With r2SCAN, we obtain for V substituting for Nb in Na2NbF6 in P42/mnm (1 in 4) an energy of substitution of -2.24 eV.
With r2SCAN, we obtain for a Br substitutional on O in corundum-type Ga₂O₃ (1 in 24) an energy of substitution of 7.63 eV.
Calculations on an I substitutional on Te (site 1 of 2) in Sn1 Te2 in P6₃mc (1 in 16) with optB88-vdW (remark: doubtful: it relaxed to a cell whose proportions differ from the given one's by over 8%) yield an energy of substitution of -0.95 eV.
Calculations on Se substituting for N in delta′-NbN in P63/mmc (1 in 18) with rev-vdW-DF2 (remark: doubtful: it includes the strain energy of another functional's geometry) yield an energy of substitution of 6.11 eV.
Calculations on a Sb substitutional on Hf in Hf1 O3 Sr1 in R-3c (1 in 6) with optB86b-vdW (remark: doubtful: it includes the strain energy of another functional's geometry) yield an energy of substitution of 7.82 eV.
With r²SCAN+D3(BJ)-ATM, we obtain for an Au substitutional on Si (site 2 of 2) in alpha-Si₃N₄ in P31c (1 in 12) an energy of substitution of 10.34 eV.
Calculations on a Ti substitutional on Au in L12 AuCu₃ (1 in 8) with r²SCAN+D3(BJ) (remark: doubtful) yield an energy of substitution of 0.20 eV.
Calculations on Pb substituting for Ag (12-fold site) in YAg8Al4 in C2/m (1 in 16) with HSE06 yield an energy of substitution of 1.01 eV.
With r²SCAN+rVV10, we obtain for a vanadium substitutional on W (next to 6 Te) in Mo1 Se1 Te3 W1 in P-6m2 (1 in 6) an energy of substitution of -0.57 eV.
With r2SCAN, we obtain for B substituting for C (site 1 of 2) in ZrTi5C6 in C2/m (1 in 18) an energy of substitution of 1.28 eV.
With AM05, we obtain for a Nb substitutional on vanadium (site 2 of 3) in Ba5 O14 V5 in P-3m1 (1 in 5) (remark: doubtful: it includes the strain energy of another functional's geometry) an energy of substitution of 0.32 eV.
Calculations on a Mo substitutional on W in Ta6 Ti1 W1 in Pm-3 (1 in 4) with PBEsol yield an energy of substitution of -0.02 eV.
With PET-OMat-S (machine-learned potential), we obtain for a Ba substitutional on La in monoclinic LaNbO₄ (1 in 4) an energy of substitution of 4.24 eV.
Calculations on a Ti substitutional on Bi (site 2 of 3) in Bi3 In1 Se6 in Cm (1 in 9) with rVV10 yield an energy of substitution of -1.21 eV.
Calculations on a Bi substitutional on Se in Ag2 Ba1 Se2 Si1 Te2 in C2 (1 in 8) with optB88-vdW (remark: doubtful: it includes the strain energy of another functional's geometry) yield an energy of substitution of 2.06 eV.
Calculations on a Pb substitutional on Mg in Mg1 Pt2 in I4₁/amd (1 in 8) with MACE-MPA-0 (machine-learned potential) yield an energy of substitution of 1.86 eV.